When the Al2NP(11-20) surface (space group R3m, rhombohedral) (slab thickness = 6.9 Å) is calculated with DFT (PBEsol), the mean nearest-neighbour (NN) spacing is 1.971 Å, the film thickness t from the outermost nuclear positions is 6.326 Å and the minimum distance between any two atoms is 1.821 Å.

When the (010) surface plane of hafnium silicate (HfSiO4) (space group Cmmm, orthorhombic) (slab thickness = 6.5 Å) is calculated with DFT (PBEsol), the mean nearest-neighbour (NN) spacing is 1.827 Å, the film thickness t from the outermost nuclear positions is 5.865 Å and the minimum distance between any two atoms is 1.727 Å.

When the ε-iron(0001) surface (slab thickness = 3.8 Å) is calculated with DFT (PBEsol) (remark: doubtful), the mean nearest-neighbour (NN) spacing is 2.270 Å, the film thickness t from the outermost nuclear positions is 1.786 Å and the minimum distance between any two atoms is 2.270 Å.

When a freestanding sheet of MgPb3O4 (space group I4mm, tetragonal) (2-layer stack) is calculated with rev-vdW-DF2, the mean nearest-neighbour (NN) spacing is 2.131 Å, the thickness d from the bottommost to the topmost atom is 7.309 Å and the average interlayer spacing is 4.934 Å.

We ran DFT (LDA) on a (10-10)-cut slab of aluminum arsenide (AlAs) (around 14 angstroms thick, outermost arsenic swapped out for nitrogen) and found that its mean nearest-neighbour (NN) spacing is 2.236 Å, its thickness d from the bottommost to the topmost atom is 9.891 Å and its nearest-neighbour separation between a substitutional atom and the host film is 1.803 Å.

We ran DFT (PBEsol) on the ordered Sc0.6Al0.4N(001) surface (space group Immm, orthorhombic) (slab thickness = 7.6 Å) and found that its mean nearest-neighbour (NN) spacing is 2.054 Å, its film thickness t from the outermost nuclear positions is 5.916 Å and its minimum distance between any two atoms is 1.982 Å.

We ran DFT (PBEsol) on the (11-20) surface of Li2NbBiO6 (space group R-3) (5.2 Å film) and found that its mean nearest-neighbour (NN) spacing is 1.938 Å, its film thickness t from the outermost nuclear positions is 4.705 Å and its minimum distance between any two atoms is 1.759 Å.

When the CoNiSi4(11-20) surface (space group R-3m, rhombohedral) (slab thickness = 3.8 Å) is calculated with DFT (PBE), the mean nearest-neighbour (NN) spacing is 2.299 Å, the film thickness t from the outermost nuclear positions is 2.102 Å and the minimum distance between any two atoms is 2.285 Å.

We ran DFT (PBEsol) on the zinc-blende gallium bismuthide(110) surface (space group F-43m, cubic) (slab thickness = 17.9 Å) and found that its mean nearest-neighbour (NN) spacing is 2.731 Å, its film thickness t from the outermost nuclear positions is 16.23 Å and its minimum distance between any two atoms is 2.714 Å.

We ran DFT (PBEsol) on a (100)-cut slab of ordered PtGe0.5Si0.5 (film thickness ca. 10 Å, Miller indices {110} in the underlying tetragonal lattice, Ti substitution at the outermost Ge positions) and found that its mean nearest-neighbour (NN) spacing is 2.446 Å, its thickness d from the bottommost to the topmost atom is 7.593 Å and its nearest-neighbour separation between a substitutional atom and the host film is 2.435 Å.

We ran DFT (PBE) on the (0001) surface plane of aluminum phosphide (AlP) (space group R-3m, rhombohedral) (slab thickness = 6.6 Å) and found that its mean nearest-neighbour (NN) spacing is 2.256 Å, its film thickness t from the outermost nuclear positions is 5.409 Å and its minimum distance between any two atoms is 2.256 Å.

When the TaGeSi(0001) surface (space group P3212, trigonal) (slab thickness = 6.6 Å) is calculated with DFT (PBEsol), the mean nearest-neighbour (NN) spacing is 2.619 Å, the film thickness t from the outermost nuclear positions is 4.765 Å and the minimum distance between any two atoms is 2.535 Å.

When the fcc palladium(111) surface (slab thickness = 17.9 Å) is calculated with DFT (PBEsol), the mean nearest-neighbour (NN) spacing is 2.739 Å, the film thickness t from the outermost nuclear positions is 15.68 Å and the minimum distance between any two atoms is 2.738 Å.

When the (11-20) surface of HgZnS2 (space group R3m) (4.0 Å film) is calculated with DFT (PBE), the mean nearest-neighbour (NN) spacing is 2.336 Å, the film thickness t from the outermost nuclear positions is 2.581 Å and the minimum distance between any two atoms is 2.270 Å.

When the NiCu(110) surface (space group Pm-3m, cubic) (slab thickness = 10.0 Å) is calculated with DFT (PBE), the mean nearest-neighbour (NN) spacing is 2.434 Å, the film thickness t from the outermost nuclear positions is 8.132 Å and the minimum distance between any two atoms is 2.410 Å.

We ran DFT (PBE) on the anti-CdI2-type dititanium oxide(10-10) surface (slab thickness = 7.7 Å) and found that its mean nearest-neighbour (NN) spacing is 2.061 Å, its film thickness t from the outermost nuclear positions is 6.434 Å and its minimum distance between any two atoms is 1.996 Å.